Simulation summary

Ag1 S3 Ta1 (Cmcm, orthorhombic), Mg atom occupying an Ag lattice site (MgAg), site fraction 1/6; optB88-vdW; average DOS within approximately ±0.4 eV of the Fermi level 0.152 states/eV per atom
Al2 Ga1 Y1 (P4/mmm, tetragonal), neutral Ga-site vacancy (VGa), 32-atom supercell, referenced to the pure elements; HSE06 (remark: doubtful: it includes the strain energy of another functional's geometry); energy of formation 1.59 eV
ordered Ba0.5Sr0.5, film with its surfaces parallel to the (10-10) planes, thickness ≈ 11 Å, Eu substituted for the outermost Ba; LDA+U; computed band gap 0.00 eV
Co4 Ga3 Mn1 (R-3m, rhombohedral), neutral Co-site vacancy (VCo) (8-fold site), 32-atom supercell; r2SCAN; average DOS within approximately ±0.4 eV of the Fermi level 0.656 states/eV per atom; spin polarization around the Fermi energy -9.23 %; largest atomic spin magnetic moment 3.524 μB
H4 La2 Te1 (R-3m, rhombohedral); MACE-MPA-0 (machine-learned potential); incompressibility 60 GPa
ordered Hg0.2Zn0.8S0.2Te0.8(11-20) surface (R3m, rhombohedral), film 4.3 angstroms in thickness; HSE06; CBM depth below vacuum 3.00 eV
Mo3 Se8 Ta1 (Pm, monoclinic), freestanding sheet, 2-layer; rVV10; electron work function 5.46 eV
K2PdS2 (Pbam), (100) surface, 13.6 Å film; LDA; computed band gap 0.39 eV
In1 N3 Sc2(100) surface (P4/nmm, tetragonal), film 4.8 angstroms in thickness; r2SCAN; E_surf 2.79 J/m²
Hg1 S2 Zr1 (R-3m, rhombohedral), neutral Hg-site vacancy (VHg), 28-atom supercell; LC-ωPBE; computed widest band gap in the vicinity of the Fermi level 4.015 eV; computed E_gap (HOMO-LUMO) 4.015 eV
MnFeNi6 (P4/mmm), neutral Ni vacancy (next to 4 Fe and 8 Ni), 32-atom cell; optPBE-vdW; average DOS within approximately ±0.4 eV of the Fermi level 0.905 states/eV per atom; spin polarization around the Fermi energy -15.09 %; total spin magnetic moment of the cell 37.65 μB; largest atomic spin magnetic moment 3.228 μB
ordered CsCl0.75Br0.25(100) surface (I4/mmm, tetragonal), film 7.0 angstroms in thickness; HSE06; average nearest-neighbor distance 3.458 angstrom; extent of the slab's atomic coordinates along the surface normal 3.740 angstrom; separation of the closest pair of atoms 3.418 angstrom
Hf3 O8 V1 (C2/m, monoclinic), neutral O-site vacancy (v(O)) (site 3 of 3), 36-atom supercell; PBE0 (remark: doubtful); computed widest band gap in the vicinity of the Fermi level 2.584 eV
lukechangite Na3Ce2C4O12F; r2SCAN (remark: doubtful: it includes the strain energy of another functional's geometry); enthalpy of formation -2.38 eV atom⁻¹
TbIr2Ge2 (P4/nmm); r2SCAN; magnetization M 1.22 μB per atom
Ni4 S1(001) surface (P-421c, tetragonal), film 10.0 angstroms in thickness; PBEsol; E_surf 2.17 J/m²